HSE06 (partly with r2SCAN force constants) + T-matrix and Boltzmann transport run on 4H-SiC, Ni_C center, 4H polytype, quasi-cubic (k) C site, neutral, 1e20 defects/cm³, averaged over directions (remark: the same calculation in r2SCAN missed its lab check; from a small supercell, whose images affect the defect strongly) finished: LTC at room temperature with a 20 nm boundary MFP = 22.1 W/mK, LTC at room temperature with a 100 nm boundary MFP = 40.5 W/mK, LTC at room temperature with a 1000 nm boundary MFP = 59.5 W/mK